Q: What does LDA give for PdCu7 in Pmmm?
A: The cell parameter a is 2.594 Å, the b-axis lattice constant is 5.109 Å and the c is 6.894 Å.

Q: What does PBEsol give for Ge incorporated on the Sb sublattice (Ge$_{Sb}$) (site 1 of 3) in a sheet of BiSb$_3$Te$_6$ (1 out of 6)?
A: The cell parameter a is 4.215 Å, the b-axis lattice constant is 7.320 Å, the out-of-plane distance between the outermost atoms is 7.467 Å, the mean distance between the dopant and its 6 nearest neighbours is 2.968 Å and the areal strain based on area per atom is -1.895 %.